Simulation summary

## CdInPd10 (C2/m, No. 12)
DFT-PBEsol results
remark: doubtful: it relaxed to a cell whose proportions differ from the given one's by over 8%
density of states N(E) averaged over approximately EF ± 0.4 eV: 0.938 states/eV per atom
Hill-averaged shear modulus GH: 56.21 GPa
Young's modulus (Voigt–Reuss–Hill average): 152.9 GPa
maximum zone-centre vibrational frequency of the computational cell: 221.0 cm-1
energy of mixing ΔE_mix (reference states: Pd5In and Pd5Cd, both in space group Cmmm): -2.332 meV atom⁻¹
Poisson's ratio (Voigt–Reuss–Hill average): 0.360